First-principles data

r2SCAN+rVV10 run on SrYBi in I4/mmm, No. 139 finished: permittivity at 633 nm (ε1) = 9.1, permittivity at 633 nm (ε2) = 4.4
r2SCAN run on LiZr3Ir4 in I4/mmm, No. 139 finished: permittivity at 633 nm (ε1) = -1.1, permittivity at 633 nm (ε2) = 20